Relaxed structures from a DFT study of these cases:
- an O vacancy with 2 N in place of 2 O beside it near the interface of amorphous HfO2 on monolayer WS2
- an O vacancy near the interface of amorphous HfO2 on monolayer WS2

They can include metastable forms and reference structures, such as a clean host or a free molecule. Learned potentials proposed many of the starting structures, and made any amorphous part.

A periodic cell (H8Hf46N2O93S32W16, charge +4), relaxed in r2SCAN+rVV10:
197
Lattice="12.6808 0 0 0 10.9819 0 0 0 19.6542" pbc="T T T"
S 12.296 7.292 1.447
S 1.211 10.065 1.431
S 2.813 1.829 1.487
S 12.283 1.83 1.466
S 1.21 4.55 1.473
S 10.672 4.559 1.504
S 2.817 7.299 1.483
S 4.383 10.081 1.508
S 7.517 10.091 1.535
S 10.675 10.073 1.452
S 5.971 1.845 1.567
S 9.093 1.847 1.558
S 4.389 4.557 1.553
S 7.515 4.573 1.585
S 5.969 7.316 1.565
S 9.097 7.296 1.55
W 1.2 0.909 3.015
W 10.723 0.917 3.044
W 12.295 3.655 3.037
W 1.207 6.395 3.022
W 2.78 9.149 3.028
W 12.299 9.145 2.984
W 4.369 0.91 3.09
W 7.536 0.916 3.134
W 2.78 3.647 3.07
W 5.947 3.655 3.15
W 9.116 3.66 3.122
W 4.366 6.4 3.101
W 7.533 6.401 3.143
W 10.722 6.4 3.056
W 5.935 9.149 3.093
W 9.122 9.15 3.063
S 2.755 1.806 4.625
S 12.322 1.835 4.585
S 1.193 4.576 4.605
S 10.73 4.574 4.617
S 2.754 7.338 4.613
S 12.329 7.34 4.563
S 7.526 10.037 4.638
S 1.18 10.059 4.565
S 4.332 10.054 4.638
S 10.743 10.063 4.555
S 5.932 1.811 4.701
S 9.182 1.798 4.689
S 4.325 4.577 4.675
S 7.54 4.572 4.712
S 5.93 7.331 4.679
S 9.159 7.327 4.656
H 10.495 8.954 6.601
H 8.302 10.072 6.676
O 11.979 5.539 6.87
H 7.875 3.276 6.955
O 11.227 8.622 7.138
O 11.585 0.682 7.228
O 8.953 10.361 7.339
H 5.916 5.168 7.518
Hf 9.82 1.301 7.561
O 7.879 2.543 7.595
O 6.282 6.046 7.709
O 2.554 6.212 7.728
O 1.249 10.036 7.845
O 4.899 3.68 7.863
N 12.134 4.941 7.937
O 3.609 9.465 8.029
O 4.592 0.755 8.099
N 1.962 2.647 8.107
O 10.481 3.11 8.243
Hf 3.11 4.372 8.268
Hf 2.211 8.057 8.343
Hf 2.536 0.573 8.37
Hf 11.164 6.895 8.407
Hf 5.979 2.131 8.462
O 7.116 8.646 8.463
Hf 12.055 10.058 8.529
Hf 12.671 2.809 8.799
O 0.226 7.864 8.776
Hf 5.423 9.756 8.809
O 7.045 0.31 9.098
O 9.43 6.018 9.101
O 10.125 0.305 9.355
O 0.259 0.934 9.435
Hf 8.605 9.698 9.366
Hf 6.746 6.715 9.457
O 10.259 8.481 9.509
O 4.991 7.822 9.644
Hf 9.262 4.003 9.802
O 7.347 4.642 9.919
O 3.305 4.916 10.203
O 2.669 0.226 10.309
O 5.693 2.397 10.391
O 0.657 3.702 10.387
O 11.759 6.332 10.447
O 2.333 7.858 10.353
O 12.588 9.697 10.496
O 8.354 2.318 10.719
O 10.971 2.878 10.691
O 5.318 10.426 10.674
O 7.995 8.069 10.829
O 5.796 5.996 11.229
Hf 3.951 6.807 11.17
Hf 9.8 7.012 11.159
Hf 0.281 7.852 11.161
O 8.464 10.594 11.244
Hf 6.75 0.84 11.328
Hf 10 1.219 11.316
Hf 0.752 0.411 11.361
O 9.87 4.991 11.479
Hf 6.313 4.008 11.658
Hf 2.435 3.827 11.769
Hf 11.88 4.483 11.806
Hf 3.666 10.206 11.879
O 1.087 5.317 12.095
O 11.122 8.086 12.187
O 1.524 2.063 12.312
O 11.671 0.574 12.354
O 4.502 8.425 12.391
O 4.44 3.847 12.474
O 1.724 10.058 12.472
Hf 7.834 9.055 12.777
O 6.594 2.196 12.908
O 4.16 0.636 13.005
O 7.742 4.504 13.034
O 1.036 7.753 12.982
O 3.293 6.29 13.051
O 8.868 7.164 13.077
O 6.64 10.621 13.061
O 9.367 1.481 13.213
O 11.936 3.382 13.464
O 11.709 5.946 13.622
O 9.472 9.643 13.598
O 2.316 3.915 13.837
Hf 1.365 5.966 14.076
Hf 10.704 0.182 14.249
O 5.567 5.755 14.211
Hf 10.629 7.752 14.238
Hf 0.917 2.397 14.312
Hf 8.151 2.863 14.286
Hf 4.534 7.535 14.298
O 6.69 8.115 14.304
Hf 5.539 0.741 14.449
Hf 7.587 6.102 14.448
Hf 1.192 9.303 14.4
Hf 4.226 4.285 14.569
O 11.813 9.431 14.588
O 1.309 0.374 14.729
O 3.143 8.97 14.836
O 4.378 2.295 15.203
Hf 11.134 4.632 15.223
O 9.517 5.952 15.208
O 12.01 1.567 15.435
O 9.792 3.079 15.438
O 0.509 4.472 15.431
O 0.954 7.436 15.38
O 7.127 1.618 15.496
O 7.339 4.331 15.526
O 3.071 5.803 15.471
O 5.318 10.189 15.664
O 9.715 0.403 15.893
O 9.459 8.546 15.93
O 1.816 2.449 16.206
O 11.512 6.586 16.237
O 4.819 7.683 16.317
O 7.397 6.77 16.487
O 4.83 4.342 16.646
Hf 6.639 8.741 16.611
O 1.209 9.522 16.669
Hf 0.838 0.554 16.808
Hf 3.486 9.367 16.861
Hf 10.781 1.948 17.119
Hf 3.802 2.293 17.177
O 11.349 4.006 17.213
Hf 9.705 6.953 17.17
O 7.645 10.369 17.175
Hf 0.371 7.634 17.273
O 2.908 0.378 17.359
Hf 0.777 3.871 17.395
Hf 6.76 4.905 17.371
Hf 7.324 1.39 17.497
Hf 3.364 5.875 17.491
Hf 9.801 10.031 17.464
O 11.626 10.936 17.471
O 2.648 7.79 17.806
O 5.395 1.425 17.94
O 1.142 5.839 17.863
O 11.148 8.267 18.007
O 0.062 2.084 18.057
O 7.44 3.27 18.128
O 2.793 3.895 18.091
O 5.248 9.246 18.155
O 9.311 1.093 18.258
O 8.684 5.533 18.302
O 8.5 8.376 18.301
O 5.222 5.962 18.521
H 5.447 10.07 18.624
H 9.069 4.759 18.732
H 5.412 6.703 19.117
H 8.424 8.119 19.231

A periodic cell (H8Hf46N2O93S32W16, charge +4), relaxed in r2SCAN+rVV10:
197
Lattice="12.6808 0 0 0 10.9819 0 0 0 19.6542" pbc="T T T"
S 1.609 1.473 1.535
S 4.742 1.478 1.546
S 7.89 1.468 1.481
S 11.121 1.467 1.485
S 0.032 4.192 1.504
S 6.317 4.212 1.52
S 9.518 4.192 1.489
S 1.605 6.947 1.501
S 7.899 6.948 1.494
S 11.104 6.927 1.457
S 0.038 9.712 1.458
S 3.194 9.722 1.52
S 6.324 9.718 1.533
S 9.515 9.705 1.456
S 3.178 4.209 1.566
S 4.733 6.982 1.567
W 9.503 0.548 3.009
W 0.008 6.033 3.049
W 9.505 6.035 3.034
W 7.926 8.785 3.047
W 11.121 8.778 2.996
W 0.013 0.534 3.064
W 3.172 0.552 3.11
W 6.337 0.557 3.094
W 1.589 3.294 3.115
W 4.763 3.299 3.119
W 7.926 3.298 3.051
W 11.105 3.297 3.059
W 3.164 6.046 3.109
W 6.336 6.043 3.087
W 1.597 8.784 3.05
W 4.756 8.803 3.11
S 9.546 9.683 4.544
S 11.063 1.443 4.577
S 7.951 1.471 4.618
S 6.372 4.218 4.644
S 9.514 4.215 4.614
S 12.667 4.225 4.642
S 1.563 6.966 4.635
S 7.941 6.962 4.622
S 11.084 6.961 4.568
S 0.005 9.669 4.586
S 1.57 1.45 4.674
S 4.761 1.464 4.679
S 3.178 4.226 4.691
S 4.757 6.963 4.669
S 3.152 9.692 4.656
S 6.367 9.703 4.656
H 8.653 9.836 6.706
H 11.531 7.286 6.79
H 8.697 3.324 7.029
O 11.61 10.633 7.108
Hf 10.297 1.05 7.322
O 11.551 2.527 7.267
O 8.812 10.55 7.332
O 12.215 7.501 7.442
H 6.123 5.329 7.465
O 5.442 3.687 7.59
O 8.688 2.782 7.839
O 4.081 9.813 7.846
N 1.956 3.693 7.888
O 5.734 6.115 7.907
O 2.583 6.494 7.968
O 1.692 9.967 8.011
N 2.896 2.901 8.089
Hf 3.851 4.824 8.202
O 5.029 1.037 8.292
Hf 2.952 0.601 8.407
Hf 12.385 9.414 8.394
O 11.42 4.888 8.549
Hf 6.548 2.474 8.594
O 7.378 8.785 8.553
Hf 2.958 8.339 8.681
Hf 12.59 3.026 8.804
Hf 0.401 6.083 8.786
Hf 5.807 10.081 8.826
O 7.352 0.533 9.264
O 10.258 0.697 9.297
O 1.028 1.425 9.267
O 9.07 6.394 9.315
Hf 7.045 6.837 9.336
O 1.016 7.94 9.302
O 10.587 8.795 9.422
Hf 8.92 9.944 9.409
O 7.407 4.545 9.544
O 5.066 8.006 9.502
Hf 9.542 4.404 9.588
O 0.917 4.444 9.976
O 3.812 5.136 10.192
O 3.036 0.23 10.325
O 0.124 10.055 10.312
O 5.933 2.532 10.485
O 11.361 3.056 10.485
O 12.238 6.613 10.601
O 8.661 2.783 10.831
O 2.918 8.32 10.764
O 5.579 10.502 10.754
O 8.353 8.448 10.879
Hf 10.145 7.312 10.963
Hf 1.034 0.668 11.181
O 6.356 6.234 11.159
Hf 10.207 1.512 11.266
O 10.233 5.255 11.287
Hf 4.454 6.995 11.266
Hf 0.647 8.358 11.33
O 8.778 10.907 11.3
Hf 6.94 0.948 11.395
Hf 6.793 4.123 11.584
Hf 2.96 4.028 11.8
Hf 12.226 4.749 11.777
Hf 3.896 10.181 11.93
O 1.826 2.368 12.109
O 11.971 0.85 12.233
O 1.49 5.329 12.175
O 11.453 8.388 12.153
O 1.812 10.187 12.386
O 4.923 4.098 12.475
O 5.063 8.553 12.464
Hf 8.18 9.237 12.807
O 6.903 2.349 12.942
O 4.435 0.657 13.033
O 8.142 4.655 13.022
O 9.227 7.34 13.005
O 3.659 6.45 13.054
O 1.408 7.87 13.076
O 6.955 10.77 13.121
O 9.71 1.685 13.222
O 12.248 3.553 13.398
O 12.017 6.116 13.55
O 9.829 9.835 13.594
O 2.802 3.989 13.854
Hf 1.782 6.106 14.101
Hf 11.07 0.381 14.164
Hf 1.266 2.575 14.241
O 5.953 5.948 14.195
Hf 10.95 7.936 14.163
Hf 8.472 2.994 14.298
Hf 7.974 6.263 14.414
Hf 4.927 7.694 14.356
O 7.09 8.286 14.384
Hf 1.516 9.46 14.438
Hf 5.84 0.858 14.473
Hf 4.678 4.429 14.6
O 12.159 9.604 14.555
O 1.663 0.551 14.669
O 3.499 9.134 14.784
O 4.742 2.439 15.218
Hf 11.482 4.78 15.171
O 9.887 6.119 15.175
O 0.876 4.599 15.347
O 12.376 1.76 15.39
O 10.123 3.253 15.44
O 1.334 7.568 15.417
O 7.45 1.75 15.519
O 7.655 4.487 15.493
O 3.47 5.945 15.469
O 5.635 10.318 15.701
O 10.104 0.562 15.838
O 9.831 8.688 15.895
O 2.163 2.598 16.163
O 11.893 6.686 16.259
O 5.172 7.825 16.358
O 7.772 6.9 16.478
Hf 7.017 8.87 16.635
O 1.567 9.686 16.647
O 5.206 4.49 16.659
Hf 1.188 0.732 16.77
Hf 3.84 9.525 16.86
Hf 11.128 2.104 17.083
Hf 10.082 7.096 17.141
O 8.014 10.519 17.133
Hf 4.156 2.436 17.179
O 11.726 4.147 17.159
O 3.258 0.533 17.346
Hf 1.129 4.008 17.346
Hf 0.731 7.767 17.282
O 11.989 0.118 17.425
Hf 7.15 5.056 17.361
Hf 10.166 10.187 17.4
Hf 7.672 1.533 17.521
Hf 3.73 6.02 17.495
O 1.514 5.964 17.844
O 3.001 7.935 17.817
O 5.743 1.594 17.978
O 0.421 2.236 18.043
O 11.502 8.435 17.976
O 7.845 3.417 18.097
O 3.148 4.033 18.061
O 9.673 1.232 18.226
O 8.824 8.503 18.246
O 5.582 9.411 18.164
O 9.076 5.673 18.274
O 5.609 6.089 18.513
H 5.778 10.237 18.631
H 9.452 4.906 18.726
H 5.769 6.828 19.114
H 8.681 8.297 19.178

A periodic cell (H8Hf46N2O93S32W16, charge +4), relaxed in r2SCAN+rVV10:
197
Lattice="12.6808 0 0 0 10.9819 0 0 0 19.6542" pbc="T T T"
S 1.663 1.494 1.541
S 7.94 1.489 1.489
S 11.172 1.487 1.487
S 0.085 4.211 1.51
S 6.369 4.232 1.532
S 9.568 4.21 1.496
S 11.155 6.945 1.462
S 1.658 6.965 1.508
S 7.948 6.966 1.503
S 0.091 9.73 1.461
S 3.247 9.742 1.527
S 6.376 9.739 1.541
S 9.566 9.724 1.458
S 4.795 1.499 1.557
S 3.232 4.23 1.577
S 4.786 7.002 1.579
W 9.556 0.567 3.012
W 9.557 6.053 3.04
W 11.173 8.798 2.999
W 0.065 0.554 3.067
W 3.225 0.573 3.118
W 6.389 0.577 3.104
W 1.642 3.313 3.123
W 4.815 3.319 3.132
W 7.979 3.318 3.061
W 11.156 3.315 3.064
W 0.06 6.052 3.055
W 3.217 6.067 3.119
W 6.388 6.064 3.099
W 1.648 8.803 3.056
W 4.808 8.824 3.119
W 7.979 8.805 3.054
S 9.601 9.704 4.549
S 8.007 1.489 4.626
S 11.117 1.46 4.58
S 0.037 4.243 4.649
S 9.568 4.235 4.621
S 1.613 6.987 4.643
S 7.996 6.982 4.63
S 11.136 6.981 4.571
S 0.056 9.69 4.59
S 1.62 1.469 4.679
S 4.812 1.483 4.689
S 3.229 4.245 4.702
S 6.425 4.238 4.657
S 4.809 6.985 4.68
S 3.202 9.713 4.663
S 6.42 9.722 4.664
H 8.622 9.822 6.715
H 11.535 7.274 6.795
H 8.691 3.313 7.038
O 11.609 10.621 7.112
Hf 10.292 1.035 7.323
O 11.54 2.517 7.279
O 8.809 10.534 7.336
H 6.121 5.317 7.474
O 12.216 7.488 7.452
O 5.439 3.675 7.596
O 8.682 2.772 7.848
N 1.951 3.682 7.894
O 5.731 6.103 7.916
O 4.078 9.801 7.854
O 2.58 6.483 7.976
O 1.689 9.954 8.017
N 2.891 2.889 8.091
Hf 3.847 4.811 8.206
O 5.024 1.025 8.299
Hf 2.948 0.589 8.414
Hf 12.382 9.402 8.401
Hf 6.543 2.462 8.602
O 11.419 4.876 8.559
O 7.373 8.772 8.556
Hf 2.954 8.327 8.69
Hf 12.585 3.013 8.812
Hf 0.4 6.07 8.795
Hf 5.802 10.069 8.835
O 7.348 0.52 9.269
O 10.252 0.682 9.297
O 1.024 1.412 9.273
O 9.066 6.379 9.319
Hf 7.042 6.826 9.345
O 1.012 7.927 9.312
O 10.583 8.781 9.428
Hf 8.915 9.929 9.412
O 5.062 7.995 9.511
Hf 9.537 4.389 9.595
O 7.403 4.532 9.554
O 0.914 4.429 9.986
O 3.807 5.123 10.197
O 3.032 0.216 10.332
O 0.118 10.043 10.318
O 5.928 2.519 10.492
O 11.356 3.042 10.491
O 12.234 6.6 10.609
O 8.655 2.764 10.836
O 2.914 8.306 10.772
O 5.576 10.492 10.763
O 8.347 8.432 10.883
Hf 10.141 7.298 10.968
Hf 1.03 0.655 11.188
O 6.352 6.221 11.167
Hf 10.204 1.495 11.271
O 10.228 5.241 11.293
Hf 4.449 6.98 11.274
Hf 0.643 8.346 11.338
O 8.776 10.89 11.304
Hf 6.941 0.937 11.401
Hf 6.786 4.11 11.591
Hf 2.953 4.016 11.804
Hf 12.221 4.736 11.785
Hf 3.892 10.167 11.936
O 1.821 2.354 12.116
O 11.966 0.836 12.239
O 1.485 5.317 12.182
O 11.447 8.375 12.158
O 1.807 10.173 12.393
O 4.916 4.087 12.479
O 5.06 8.539 12.471
Hf 8.175 9.222 12.812
O 6.896 2.337 12.949
O 4.426 0.639 13.045
O 8.138 4.641 13.028
O 9.222 7.327 13.01
O 3.654 6.439 13.063
O 1.402 7.857 13.084
O 6.953 10.758 13.127
O 9.704 1.671 13.227
O 12.244 3.54 13.405
O 12.011 6.103 13.557
O 9.822 9.821 13.601
O 2.796 3.976 13.859
Hf 1.777 6.093 14.109
Hf 11.065 0.368 14.171
Hf 1.261 2.562 14.248
O 5.949 5.934 14.202
Hf 10.944 7.924 14.168
Hf 8.468 2.981 14.304
Hf 7.969 6.249 14.42
Hf 4.924 7.681 14.363
O 7.086 8.272 14.39
Hf 1.512 9.446 14.446
Hf 5.835 0.844 14.48
Hf 4.673 4.415 14.606
O 12.154 9.591 14.56
O 1.659 0.537 14.676
O 3.494 9.119 14.793
O 4.738 2.426 15.224
Hf 11.477 4.767 15.179
O 9.883 6.108 15.182
O 12.371 1.745 15.396
O 10.12 3.239 15.446
O 0.871 4.585 15.354
O 1.327 7.554 15.425
O 7.446 1.736 15.524
O 7.652 4.474 15.5
O 3.465 5.931 15.476
O 5.632 10.303 15.709
O 10.1 0.549 15.845
O 9.827 8.675 15.903
O 2.159 2.584 16.17
O 11.889 6.668 16.271
O 5.169 7.811 16.366
O 7.768 6.887 16.485
Hf 7.013 8.856 16.643
O 5.202 4.476 16.665
O 1.564 9.672 16.654
Hf 1.185 0.718 16.777
Hf 3.836 9.511 16.869
Hf 11.124 2.089 17.09
Hf 10.078 7.084 17.148
O 8.01 10.505 17.142
Hf 4.152 2.422 17.185
O 11.721 4.132 17.167
Hf 0.727 7.753 17.291
O 11.985 0.104 17.432
O 3.255 0.519 17.352
Hf 1.125 3.994 17.354
Hf 7.146 5.042 17.368
Hf 10.163 10.173 17.41
Hf 7.669 1.52 17.525
Hf 3.726 6.005 17.502
O 2.997 7.921 17.824
O 1.51 5.949 17.853
O 5.741 1.582 17.982
O 11.499 8.424 17.983
O 0.418 2.221 18.05
O 7.844 3.404 18.102
O 3.143 4.018 18.069
O 9.671 1.217 18.234
O 5.579 9.393 18.174
O 9.072 5.661 18.282
O 8.822 8.491 18.256
O 5.603 6.072 18.521
H 5.777 10.214 18.647
H 9.448 4.894 18.733
H 5.761 6.81 19.125
H 8.677 8.276 19.185

A periodic cell (H8Hf46N2O93S32W16, charge +4), relaxed in r2SCAN+rVV10:
197
Lattice="12.6808 0 0 0 10.9819 0 0 0 19.6542" pbc="T T T"
S 1.381 1.5 1.517
S 4.522 1.509 1.522
S 7.683 1.499 1.474
S 10.9 1.505 1.494
S 2.952 4.244 1.547
S 6.105 4.24 1.511
S 9.303 4.223 1.496
S 12.483 4.227 1.502
S 1.384 6.982 1.494
S 4.519 7.001 1.544
S 7.691 6.983 1.478
S 10.888 6.969 1.462
S 2.973 9.744 1.506
S 6.108 9.748 1.523
S 9.304 9.745 1.467
S 12.494 9.744 1.461
W 9.285 0.585 3.017
W 7.708 3.326 3.049
W 9.289 6.072 3.031
W 12.472 6.068 3.047
W 1.378 8.816 3.047
W 7.711 8.819 3.037
W 10.903 8.814 3.01
W 2.951 0.582 3.085
W 6.117 0.589 3.075
W 12.473 0.569 3.06
W 1.369 3.323 3.096
W 4.537 3.329 3.098
W 10.886 3.33 3.068
W 2.949 6.076 3.097
W 6.125 6.076 3.074
W 4.54 8.827 3.093
S 1.353 1.482 4.646
S 7.719 1.497 4.607
S 10.848 1.474 4.591
S 6.142 4.243 4.633
S 9.29 4.253 4.614
S 12.459 4.255 4.64
S 1.352 6.997 4.625
S 7.728 7.005 4.597
S 10.868 6.991 4.576
S 2.944 9.726 4.641
S 6.148 9.736 4.644
S 9.318 9.72 4.561
S 12.474 9.711 4.59
S 4.533 1.494 4.654
S 2.952 4.248 4.674
S 4.547 6.989 4.658
H 11.474 7.676 6.677
H 8.603 9.865 6.81
H 8.571 3.381 6.93
H 6.353 5.459 7.005
O 11.378 10.639 7.189
O 11.303 2.593 7.281
O 6.982 6.142 7.277
O 12.169 7.76 7.347
Hf 10.091 1.103 7.376
O 8.437 10.59 7.436
O 8.44 2.697 7.611
N 1.823 2.166 7.678
O 2.539 6.489 7.667
O 5.284 1.191 7.917
O 5.2 4.095 7.929
O 4.364 9.734 7.905
O 1.825 9.971 7.862
N 2.898 2.679 8.025
Hf 3.221 0.561 8.19
Hf 3.42 4.828 8.403
Hf 12.541 9.606 8.378
Hf 6.207 10.38 8.432
O 11.343 4.965 8.545
Hf 3.082 8.258 8.5
Hf 6.505 2.748 8.581
Hf 0.249 6.23 8.578
Hf 12.55 3.088 8.66
O 1.304 4.536 8.832
O 7.379 8.746 8.813
Hf 7.061 6.694 9.124
O 4.865 7.114 9.1
O 1.107 7.96 9.187
O 10.183 0.794 9.347
O 7.429 0.766 9.373
O 0.452 1.437 9.512
O 7.5 4.517 9.526
O 9.118 6.49 9.463
O 10.665 8.894 9.507
Hf 8.995 9.99 9.588
Hf 9.652 4.549 9.725
O 3.015 0.396 10.151
O 3.646 5.043 10.366
O 0.265 9.989 10.35
O 5.599 10.394 10.386
O 5.946 2.598 10.503
O 11.465 3.288 10.541
O 12.417 6.505 10.553
O 3.119 8.387 10.555
O 8.835 3.005 10.937
Hf 10.213 7.421 11.029
O 6.383 6.15 11.125
O 8.539 8.591 11.057
Hf 1.067 0.683 11.204
Hf 4.515 6.9 11.17
Hf 0.795 8.272 11.247
Hf 10.261 1.63 11.299
O 8.785 0.07 11.391
Hf 6.764 0.893 11.394
O 10.275 5.407 11.437
Hf 6.938 4.114 11.619
Hf 3.981 10.19 11.639
Hf 3.174 3.877 11.98
Hf 12.179 4.795 12.003
O 1.497 5.061 12.121
O 1.963 2.272 12.234
O 11.655 8.311 12.189
O 12.023 0.874 12.253
O 2.001 10.15 12.341
O 5.028 8.531 12.378
O 4.786 0.713 12.633
O 5.1 3.988 12.619
O 7.069 2.308 12.929
Hf 8.317 9.302 12.924
O 3.741 6.288 12.982
O 1.607 7.791 12.981
O 8.234 4.673 13.096
O 9.349 7.386 13.117
O 6.989 10.713 13.149
O 9.837 1.739 13.283
O 12.237 3.502 13.521
O 12.134 6.096 13.639
O 10.017 9.857 13.608
O 2.896 3.967 13.975
Hf 1.865 6.049 14.063
Hf 11.193 0.416 14.187
O 6.039 5.974 14.215
Hf 11.078 7.948 14.22
Hf 1.332 2.553 14.299
Hf 8.548 2.986 14.331
Hf 4.986 7.695 14.291
Hf 5.907 0.872 14.441
O 7.148 8.295 14.407
Hf 1.636 9.433 14.36
Hf 8.061 6.276 14.459
O 12.294 9.61 14.572
O 1.749 0.528 14.665
Hf 4.801 4.445 14.671
O 3.579 9.118 14.803
O 4.778 2.399 15.219
O 9.963 6.073 15.237
Hf 11.543 4.742 15.287
O 1.377 7.535 15.348
O 0.949 4.566 15.391
O 7.488 1.722 15.51
O 12.464 1.725 15.457
O 7.685 4.478 15.527
O 3.553 5.975 15.457
O 10.166 3.224 15.559
O 5.675 10.363 15.692
O 10.192 0.543 15.861
O 9.928 8.665 15.901
O 2.228 2.547 16.204
O 11.971 6.653 16.297
O 5.24 7.837 16.312
O 7.847 6.902 16.511
Hf 7.061 8.859 16.616
O 1.648 9.648 16.62
O 5.274 4.467 16.7
Hf 1.25 0.681 16.793
Hf 3.905 9.506 16.85
Hf 11.197 2.069 17.147
O 8.077 10.498 17.108
Hf 4.217 2.385 17.196
O 11.809 4.12 17.24
Hf 10.161 7.086 17.18
Hf 0.821 7.749 17.251
O 3.315 0.499 17.38
Hf 1.219 3.967 17.387
Hf 7.222 5.047 17.398
Hf 10.234 10.168 17.409
O 12.057 0.088 17.477
Hf 7.728 1.507 17.522
Hf 3.789 6.006 17.497
O 1.606 5.941 17.833
O 3.069 7.915 17.808
O 5.809 1.555 17.996
O 11.601 8.418 17.979
O 0.501 2.196 18.082
O 7.891 3.391 18.114
O 3.227 4 18.075
O 5.65 9.384 18.151
O 9.718 1.192 18.252
O 9.148 5.652 18.293
O 8.926 8.505 18.264
O 5.666 6.117 18.512
H 5.841 10.201 18.635
H 9.522 4.896 18.763
H 5.831 6.876 19.086
H 8.785 8.334 19.203

A periodic cell (H8Hf46N2O93S32W16, charge +1, net moment 1 μB), relaxed in r2SCAN+rVV10:
197
Lattice="12.6808 0 0 0 10.9819 0 0 0 19.6542" pbc="T T T"
S 7.837 1.273 1.449
S 11.079 1.217 1.548
S 0.003 3.975 1.534
S 6.275 4.003 1.54
S 9.489 3.979 1.498
S 1.581 6.734 1.549
S 7.87 6.747 1.507
S 11.085 6.726 1.487
S 0.024 9.493 1.512
S 9.497 9.494 1.514
S 1.584 1.261 1.56
S 4.706 1.255 1.583
S 3.139 3.994 1.603
S 4.7 6.77 1.607
S 3.163 9.503 1.571
S 6.293 9.502 1.561
W 9.37 0.366 3.05
W 9.474 5.827 3.046
W 11.113 8.56 3.045
W 0.027 0.315 3.11
W 6.34 0.362 3.114
W 4.728 3.086 3.147
W 7.888 3.073 3.061
W 11.069 3.084 3.078
W 6.316 5.832 3.11
W 12.655 5.814 3.083
W 1.571 8.564 3.107
W 7.893 8.57 3.079
W 3.124 0.341 3.153
W 1.554 3.072 3.154
W 3.14 5.828 3.153
W 4.731 8.592 3.15
S 11.005 1.222 4.602
S 9.479 4.002 4.625
S 7.923 6.748 4.641
S 11.048 6.736 4.602
S 9.511 9.474 4.583
S 12.665 9.458 4.64
S 1.55 1.248 4.741
S 4.738 1.248 4.701
S 7.895 1.302 4.691
S 3.148 4.003 4.729
S 6.347 4.001 4.666
S 12.623 4.003 4.666
S 1.534 6.736 4.682
S 4.75 6.744 4.698
S 3.134 9.475 4.705
S 6.344 9.498 4.692
H 8.744 9.922 6.68
H 11.488 7.302 6.788
H 8.874 3.475 7.088
O 11.68 10.535 7.228
Hf 10.462 1.043 7.326
O 11.766 2.441 7.252
H 6.298 5.534 7.332
O 8.877 10.629 7.325
O 12.206 7.435 7.426
O 6.691 6.4 7.533
O 3.291 6.716 7.553
O 5.313 4.032 7.719
N 1.492 4.325 7.756
O 8.78 2.957 7.909
O 1.759 9.949 8.025
O 4.131 9.982 7.955
Hf 3.543 4.822 8.122
N 2.285 3.087 8.175
O 4.946 1.335 8.262
Hf 2.836 0.747 8.396
Hf 12.546 9.289 8.431
Hf 6.526 2.768 8.634
O 11.336 4.757 8.587
Hf 0.299 5.864 8.632
O 7.339 9.023 8.589
Hf 3.176 8.312 8.659
Hf 5.888 10.475 8.722
Hf 0.176 2.957 8.776
O 7.383 0.848 9.181
O 1.258 7.622 9.158
O 10.292 0.736 9.315
O 0.845 1.138 9.326
Hf 7.105 7.054 9.292
O 9.116 6.377 9.364
O 10.61 8.837 9.419
Hf 8.993 10.017 9.386
O 5.086 7.823 9.526
Hf 9.54 4.376 9.624
O 7.377 4.524 9.602
O 3.573 5.324 10.101
O 3.055 0.322 10.306
O 0.875 4.282 10.293
O 0.336 9.742 10.394
O 5.872 2.644 10.519
O 11.303 3.089 10.491
O 12.16 6.558 10.463
O 5.686 10.626 10.67
O 2.988 8.311 10.816
O 8.386 8.5 10.835
O 8.601 2.749 10.905
Hf 10.151 7.327 10.936
Hf 1.052 0.53 11.242
Hf 10.244 1.547 11.243
O 6.432 6.3 11.166
O 8.764 10.952 11.245
Hf 4.499 6.883 11.328
Hf 0.795 7.993 11.261
Hf 7.008 1.129 11.375
O 10.208 5.269 11.379
Hf 2.67 4.116 11.586
Hf 6.722 4.25 11.592
Hf 12.15 4.763 11.768
Hf 3.97 10.194 11.806
O 1.765 2.323 12.115
O 1.456 5.665 12.099
O 11.538 8.287 12.125
O 11.95 0.782 12.201
O 4.76 4.457 12.28
O 5.177 8.611 12.409
O 2.021 10.279 12.493
Hf 8.172 9.32 12.741
O 4.489 0.63 12.999
O 6.803 2.493 12.975
O 8.114 4.738 13.03
O 9.22 7.413 12.983
O 1.394 7.978 13.128
O 7.046 10.923 13.111
O 9.716 1.75 13.22
O 3.677 6.66 13.261
O 12.268 3.605 13.396
O 9.853 9.883 13.507
O 2.682 4.117 13.682
O 12.084 6.18 13.666
Hf 1.722 6.188 14.123
Hf 10.966 8.014 14.081
Hf 11.065 0.435 14.153
Hf 1.272 2.63 14.21
O 5.95 6.057 14.241
Hf 8.474 3.073 14.273
Hf 5.012 7.899 14.335
Hf 5.827 0.937 14.429
Hf 7.996 6.342 14.409
O 7.157 8.382 14.386
Hf 1.529 9.535 14.443
Hf 4.564 4.593 14.498
O 12.165 9.681 14.526
O 1.682 0.611 14.693
O 3.477 9.147 14.865
O 4.713 2.573 15.09
Hf 11.484 4.842 15.243
O 9.935 6.243 15.165
O 12.379 1.8 15.364
O 10.127 3.313 15.441
O 0.858 4.622 15.37
O 7.453 1.835 15.497
O 7.747 4.58 15.501
O 1.238 7.627 15.461
O 3.305 5.827 15.572
O 5.652 10.315 15.606
O 10.094 0.612 15.823
O 9.9 8.769 15.881
O 2.2 2.669 16.131
O 5.176 7.86 16.378
O 11.913 6.574 16.507
O 7.797 6.988 16.481
O 5.228 4.558 16.593
Hf 7.013 8.941 16.64
O 1.573 9.737 16.694
Hf 1.227 0.782 16.763
Hf 3.826 9.556 16.881
Hf 11.158 2.129 17.073
Hf 4.183 2.531 17.085
Hf 10.094 7.178 17.149
O 8.015 10.585 17.119
O 11.751 4.118 17.2
O 3.295 0.596 17.29
Hf 1.161 4.048 17.349
Hf 7.16 5.119 17.34
Hf 0.741 7.789 17.346
O 12.001 0.175 17.41
Hf 10.184 10.241 17.384
Hf 7.693 1.606 17.488
Hf 3.739 6.039 17.519
O 2.995 7.966 17.838
O 5.749 1.63 17.875
O 1.553 5.98 17.918
O 0.492 2.259 18.04
O 11.512 8.532 17.981
O 7.806 3.48 18.11
O 3.192 4.049 18.076
O 5.58 9.541 18.144
O 9.684 1.302 18.207
O 9.105 5.707 18.238
O 8.84 8.581 18.251
O 5.636 6.101 18.517
H 5.757 10.402 18.554
H 9.479 4.954 18.714
H 5.789 6.729 19.235
H 8.754 8.489 19.209
